First-principles data

α-gallium(III) nitride, interstitial H neighboring a vacant Ga site (H_i–Va_Ga), charge -1, spin 1/2, about C1 symmetry, nucleus: Ga with 4 N at 1.94 to 1.95 Å, 4.74 Å from the atom with the most spin
functional: DD-PBE0 on HSE06 geometries
remark: rough, as it's sensitive to the k-mesh; the isotropic part lacks core polarization
⁶⁹Ga isotropic hyperfine coupling: 5.27 MHz
Ga-69 dipolar hyperfine constant A_dip (A∥ = A_iso + 2A_dip): 1.81 MHz